Computed values

When AlMe2(OiPr) adsorbed on bare β-Ga2O3(010) (coverage 0.73 per nm², reacted: split into AlC4H10O (on Ga and O) and CH3 (on Ga), 1 Al-C bond opened) is calculated with ωB97M-V//r2SCAN+rVV10 (remark: not checked against measurements; counts from the monomer, though the vapour can be largely dimers; the surface is metastable, as it has a lower form; other products may be lower), the reactive adsorption energy from the gas (negative if exothermic) is -6.54 eV.

When a Zn atom (bonded to 4 O; 2.67 Å from the defect) at an O vacancy with one H 4.4 Å away (charge +1; as H on metal; the missing O was bonded to 2 Ga and 1 Zn; the metals nearest to the vacant site are Ga at 1.8 Å, Ga at 2.0 Å, Zn at 2.7 Å, Zn at 2.9 Å and Zn at 3.2 Å) in amorphous InGaZnO₄ generated with a cooling rate of 3 K/ps is calculated with r²SCAN (remark: not checked against measurements; a learned potential made the glass; without the cell's charged background, about 0.2 eV higher per unit of positive charge; with the core hole its sign may differ), the Zn 1s binding energy shift in the initial-state approximation, relative to the Zn mean in the pristine film is -0.12 eV and the Zn 1s binding energy shift without final-state effects, relative to the same atom in the absence of the defect is 0.26 eV.

When Ga substituting for Ta (Ga_Ta) in TiTaN₂ (titanium tantalum nitride) (No. 141) (alloy with an ordered atomic arrangement) is calculated with PBEsol on r2SCAN geometries (remark: not checked against measurements), the Ga impurity formation energy, referenced to bulk Ga and bulk Ta is 2.73 eV.

We ran harmonic transition-state theory on optB88-vdW//rev-vdW-DF2 on the reaction Ru(EtCp)2* → Ru(cyclo[C(CH2CH3)CCHCHCH])(EtCp)* + H* on Ru(10-15) (remark: the same calculation in rev-vdW-DF2 missed its lab check on barriers; an adsorbate's ring lies on the surface, and has nearly left its metal; the barrier may be too low, as DFT didn't follow the whole path) and found that its log10 of the forward rate constant in s⁻¹ at 200 °C is 8.1, its log10 of the forward rate constant in s⁻¹ at 300 °C is 8.9, its log10 of the forward rate constant in s⁻¹ at 400 °C is 9.4 and its log10 kb (s⁻¹ per site, unit coverages) at 300 °C is -11.5.

We ran r²SCAN on a Li–Al defect pair (Li_Zn–Al_Zn) in ZnO (zinc oxide) (charge 0, Cs symmetry, atom: the defect's Al, with 4 O as neighbours) and found that its largest wavenumber from the one-atom partial Hessian (rest of the lattice frozen) is 530 cm^-1, its second-highest vibrational wavenumber from the single-atom partial Hessian (all other atoms frozen) is 499 cm^-1 and its ν̃_E (softest axis, all other atoms fixed) is 475 cm^-1.

We ran GGA-PBEsol on H migration in bulk fcc Au (remark: the same calculation in r2SCAN missed its lab check) and found that its energy penalty for substitutional occupancy by H relative to its most stable state there is 0.26 eV and its ΔE(H_i) relative to the most stable H state there is 0.00 eV.

We ran harmonic transition-state theory on r2SCAN+rVV10//rev-vdW-DF2 on the reaction TiCp2* → Ti(Cp)* + (Cp)* on Si/Ti-terminated C54-TiSi2(131) (axes a < b < c) (remark: the same calculation in rev-vdW-DF2 missed its lab check on barriers; an adsorbate's ring lies on the surface, and has nearly left its metal) and found that its log10 of the forward rate constant in s⁻¹ at 200 °C is 3.7, its log10 of the forward rate constant in s⁻¹ at 300 °C is 5.3 and its log10 of the forward rate constant in s⁻¹ at 400 °C is 6.4.

We ran DD-RSH-CAM on the B interstitial (Bᵢ) in InAl₃P₄ (indium aluminum phosphide) (No. 215) (alloy with an ordered atomic arrangement) (remark: a lower state may be missing; a further charge may be stable; this method missed its lab check) and found that its most positive stable charge is 3 e and its minimum stable charge state is -1 e.

We ran r2SCAN+rVV10 on the band of the bend of SiH bonded to two Si and Sn (mixed with the bend of SiH bonded to three Si; the higher in wavenumber of 2 such; one mode per cell) at the reacting site before the step H* + H* → H2(g) (at neighbouring atoms of two dimers in one row (Si-H and Sn-H)) on H-capped (001) face of silicon with 2×1 periodicity (cell area 2.4 nm²) and found that its relative contribution of the named vibration to the band is 75 %.

We ran r2SCAN with a full core hole on an O atom (neighbours Zn at 2.10 Å (which has 5 O), In at 2.20 Å (5 O), In at 2.27 Å (5 O), In at 2.33 Å (6 O); 2.66 Å from the defect) at an O vacancy (charge +2; the missing O was bonded to 2 In and 2 Zn; nearest metals Zn at 2.5 Å, Zn at 2.5 Å, In at 2.5 Å, In at 3.0 Å and Zn at 3.1 Å) in In-Ga-Zn oxide (amorphous, 2:1:3 metal atomic ratio) (1 eV broadening, energies calibrated against the measured ZnO peak) (remark: not checked against measurements; a learned potential made the glass) and found that its oxygen K-edge photoabsorption cross section at peak 1 of 3 is 1.05 Mb, its oxygen K-edge photoabsorption cross section at peak 2 of 3 is 0.78 Mb and its O K-edge NEXAFS cross section at the 3rd of 3 maxima is 0.42 Mb.

We ran r²SCAN on the Ta interstitial (Taᵢ) in GaN (gallium nitride) (charge state +3) (remark: such values missed their lab check, which had only other elements; metastable, as the same atoms form a lower defect) and found that its Ga 2p EB(defective) − EB(pristine) in the initial-state picture for an atom 1.2 Å from the defect centre is 2.05 eV, its Ga 2p binding-energy shift from the defect-free crystal in the initial-state approximation (average of 2 atoms 2.6 Å from the defect center) is 1.70 eV, its Ga 2p binding-energy shift from the defect-free crystal in the initial-state approximation (average of 2 atoms 2.9 Å from the defect center) is 1.79 eV, its Ga 2p EB(defective) − EB(pristine) in the initial-state picture for an atom 3.7 Å from the defect centre is 1.70 eV and its Ga 2p EB(defective) − EB(pristine) in the initial-state picture for an atom 4.2 Å from the defect centre is 1.14 eV.

We ran harmonic transition-state theory on RPBE//rev-vdW-DF2 on the reaction MoH2(EtCp)2* → MoH2(cyclo[C(CH2CH2)CHCHCHCH])(EtCp)* + H* on Mo(110) precovered with 9.1 CO per nm² (1.75 nm² cell) (remark: the barrier may be far too high, as the path may not begin at the reactant's lowest pose; may be too fast, as any rise to the separated fragments isn't counted) and found that its log₁₀ of the reaction probability per gas-surface collision at 300 °C, without blocking by the layer is -45.8.